{"compound": "Br5 Cs1 Sn2", "space_group": "Fmmm", "system": "neutral native Br interstitial, 32-atom supercell, elemental reference states", "method": "r2SCAN+D3(BJ)-ATM", "remark": "doubtful: it includes the strain energy of another functional's geometry", "formation enthalpy [eV]": 0.77}
{"compound": "Pd1 Pt1 Zn4 (110)", "space_group": "C2/m", "system": "13.4 Å thick film", "method": "N12", "remark": "doubtful: it includes the strain energy of another functional's geometry", "E_surf [J/m²]": 1.34}
{"compound": "C6 Nb3 Ta2 Ti3", "space_group": "Pm", "method": "HSEsol", "D(E) averaged from about 0.4 eV below to about 0.4 eV above EF [states/eV per atom]": 0.307, "alloy formation enthalpy from the Cmcm parent compounds Ti3TaC3 and Nb3TaC3 [meV per atom]": -12.11}
{"compound": "Ag1 Au1 Pd1 (100)", "space_group": "C2", "system": "6.9 Å thick film", "method": "hybrid DFT (HSE06)", "theoretical VBM–CBM gap [eV]": 0.00}
{"compound": "Al1 B8 Ta3", "space_group": "P6/mmm", "system": "neutral Al vacancy, periodic cell with 48 atoms", "method": "DFT (r2SCAN)", "D(E) averaged from about 0.4 eV below to about 0.4 eV above EF [states/eV per atom]": 0.221}
{"compound": "Hf1 Pt2 S3 Se3", "space_group": "P3m1", "system": "Se-site Sb (site 2 of 3), 1 in every 12 substituted", "method": "PET-OMat-S+D3(BJ) (machine-learned potential)", "ΔE_sub [eV]": 2.35}
{"compound": "Rh1 Sc2 Zn1 (110)", "space_group": "Fm-3m", "system": "4.6 Å thick film", "method": "WC", "work function Φ [eV]": 3.37}
{"compound": "Hf1 N2 Sc1", "space_group": "P4/mmm", "system": "Hf-site Ti, 1 in every 8 substituted", "method": "DFT (PBEsol)", "ΔE_sub [eV]": 0.35}
{"compound": "Ge1 La1 Zn1", "space_group": "Cmcm", "method": "DFT (PBEsol)", "θD from elastic constants [K]": 338.8}
{"compound": "Ag1 In3 Ir1 Pd1 Y3", "space_group": "P3", "method": "r2SCAN+SOC", "D(E) averaged from about 0.4 eV below to about 0.4 eV above EF [states/eV per atom]": 0.498}
{"compound": "Ni4 Sc3 Y1", "space_group": "R-3m", "system": "neutral Sc-on-Ni antisite (11-fold site), 32-atom supercell, elemental reference states", "method": "DFT (r2SCAN)", "formation enthalpy [eV]": 2.01}
{"compound": "chalcopyrite silver indium selenide", "system": "In-site Sn, 1 in every 8 substituted", "method": "DFT (r2SCAN)", "a-axis lattice constant [Å]": 6.153, "lattice constant c [Å]": 11.96, "average distance from the dopant site to its 4 nearest neighbors [Å]": 2.697, "volume change per atom [%]": 0.828}
{"compound": "Ca1 S1 Se1 Y1", "space_group": "R3m", "method": "DFT (PBEsol)", "B0 [GPa]": 74}
{"compound": "Mg1 Sb1 Zr1 (001)", "space_group": "I4/mmm", "system": "7.4 Å thick film", "method": "MS-B86bl", "work function Φ [eV]": 3.33}
{"compound": "Ir3 Rh1 Y2", "space_group": "R-3m", "method": "DFT (PBEsol)", "single-crystal elastic constant C33 [GPa]": 341.8, "single-crystal elastic constant C44 [GPa]": 82.53, "Poisson's ratio (Voigt–Reuss–Hill average)": 0.310, "longitudinal sound speed in the polycrystalline material [km s⁻¹]": 4.899, "S-wave velocity of the polycrystalline material [km s⁻¹]": 2.570, "θD from elastic constants [K]": 330.0}
{"compound": "KNa2P", "space_group": "Fm-3m", "system": "(110) surface, 10.1 Å film", "method": "DFT (LDA)", "electron affinity (EA) [eV]": 2.04}
{"compound": "As2 Ba1 Ir1 (001)", "space_group": "Cmcm", "system": "9.0 Å thick film", "method": "SOGGA", "remark": "doubtful: it includes the strain energy of another functional's geometry", "E_surf [J/m²]": 0.85}
{"compound": "B1 Cu1 Se2", "space_group": "C2/m", "system": "Se-site Bi (4-fold site), 1 in every 16 substituted", "method": "PET-OMAD-S (machine-learned potential)", "ΔE_sub [eV]": 1.30}
{"compound": "Ge1 Rb2 Zn1", "space_group": "Cmcm", "system": "neutral Zn vacancy, 32-atom supercell, elemental reference states", "method": "DFT (PBEsol)", "formation enthalpy [eV]": 1.51}
{"compound": "AuAl", "space_group": "I4/mcm", "system": "(110) surface, 12.3 Å film", "method": "DFT (r2SCAN)", "E_surf [J/m²]": 0.77}
{"compound": "Ge2 Pd1 Y3 Zn3", "space_group": "P31m", "system": "neutral Zn-on-Ge antisite, 54-atom supercell, elemental reference states", "method": "DFT (r2SCAN)", "formation enthalpy [eV]": 1.37}
{"compound": "Ga1 In5 S8", "space_group": "I-4", "system": "neutral native In interstitial, 28-atom supercell, elemental reference states", "method": "hybrid DFT (HSE06)", "remark": "doubtful: it includes the strain energy of another functional's geometry", "formation enthalpy [eV]": 1.67}
{"compound": "Nb9 Ta2 (001)", "space_group": "C2/m", "system": "18.6 Å thick film", "method": "HSEsol", "D(E) averaged from about 0.2 eV below to about 0.2 eV above EF [states/eV per atom]": 1.065}
{"compound": "Se2 Te1", "space_group": "C2", "system": "nanosheet, 2-layer", "method": "SCAN+rVV10", "ionization potential [eV]": 5.35}